ordered PbZr$_{0.5}$Ti$_{0.5}$O$_{3}$ [R3m, rhombohedral], Ce dopant on a Pb site, 3a (0, 0, 0.5) by r2SCAN with HSE06 band edges (remark: further charges may be stable) -> transition level above valence band (+2/+1) 1.62 eV, transition level below conduction band (+2/+1) 2.26 eV
Sn₃O₄ [P4₂/mbc, no. 135], N_O, Wyck. 8h, x/a = 0.1, y/b = 0.62, z/c = 0 by DFT-HSE06 (remark: further charges may be stable) -> transition level above valence band (0/-1) 0.49 eV, transition level below conduction band (0/-1) 1.87 eV